First-principles data

| formula | space group | system | method | remark | resonant phonon-scattering frequency [THz] |
|---|---|---|---|---|---|
| ZnInGaO₄ | R3m | La_Ga defect, ordered model, neutral | HSE06 (partly with r2SCAN force constants) + T-matrix | not checked against measurements; the real, disordered material conducts heat much less well | 2.0 |
| GaAs | - | B_As defect, charge -2 | PBEsol (partly with r2SCAN force constants) + T-matrix | not checked against measurements; the defect's scattering is probably a little low; a weak resonance can come from the cell's size | 3.3 |
| 3C-SiC | F-43m | Mg on C's site, charge +4, Mg relaxed off the site, like an interstitial beside a vacancy | r2SCAN + T-matrix | not checked against measurements; the defect's scattering is probably a little low; a weak resonance can come from the cell's size | 4.4 |
| AlN | - | Co_Al defect, neutral, 4 unpaired electrons | r2SCAN + T-matrix | not checked against measurements; leaves out scattering by the defect's spin or reorientation | 4.7 |
| MgO | - | Fᵢ defect, charge -1 | HSE06 (partly with r2SCAN force constants) + T-matrix | not checked against measurements; the defect's scattering is probably a little low; a weak resonance can come from the cell's size | 1.9 |
| zinc-blende BP | F4̄3m | Cr_B defect, charge +1, 2 unpaired electrons | r2SCAN + T-matrix | not checked against measurements; leaves out scattering by the defect's spin or reorientation | 4.1 |
| zinc-blende BN | - | Fe_B defect, neutral, 5 unpaired electrons | PBEsol (partly with r2SCAN force constants) + T-matrix | not checked against measurements; leaves out scattering by the defect's spin or reorientation | 7.0 |
| zinc-blende Ge₀.₅Si₀.₅ | - | Mn_Ge defect, ordered model, neutral, 3 unpaired electrons | r2SCAN + T-matrix | not checked against measurements; leaves out scattering by the defect's spin or reorientation; rough, as its electronic state depends on the k-points; the real, disordered material conducts heat much less well | 1.6 |
| diamond cubic Si | Fd-3m | interstitial C, charge +1, 1 unpaired electron | r2SCAN + T-matrix | not checked against measurements; leaves out scattering by the defect's spin or reorientation | 2.6 |
| β-Si₃N₄ | - | Liᵢ defect, charge +1 | r2SCAN + T-matrix | not checked against measurements; the defect's scattering is probably a little low; a weak resonance can come from the cell's size; this method makes the pure crystal's conductivity far too high; rough, as an atom is too loosely held to be harmonic | 3.2 |
| cubic diamond (C) | - | Te_C defect, charge -1, 1 unpaired electron, Te relaxed off the site | HSE06 (partly with r2SCAN force constants) + T-matrix | not checked against measurements; leaves out scattering by the defect's spin or reorientation; from a small supercell, whose images affect the defect strongly | 5.4 |
| GaN | - | In_Ga defect, neutral | r2SCAN + T-matrix | not checked against measurements | 3.6 |
| zinc-blende InAs | F-43m | C on As's site, charge -1 | r2SCAN + T-matrix | not checked against measurements; the defect's scattering is probably a little low; a weak resonance can come from the cell's size; the host's gap nearly or wholly closes in this functional | 2.5 |
| Ge | - | Ca_Ge defect, charge -2, Ca relaxed off the site, like an interstitial beside a vacancy | PBEsol (partly with r2SCAN force constants) + T-matrix | not checked against measurements; from a small supercell, whose images affect the defect strongly; the host's gap nearly or wholly closes in this functional; rough, as an atom is too loosely held to be harmonic; sensitive to a small gap between the defect's levels | 1.1 |
| AlSb | - | Hᵢ defect, charge -1 | HSE06 (partly with r2SCAN force constants) + T-matrix | not checked against measurements; the defect's scattering is probably a little low; a weak resonance can come from the cell's size; rough, as an atom is too loosely held to be harmonic | 1.3 |
| InP | - | Si_In defect, charge +1 | HSE06 (partly with r2SCAN force constants) + T-matrix | not checked against measurements; the defect's scattering is probably a little low; a weak resonance can come from the cell's size | 3.2 |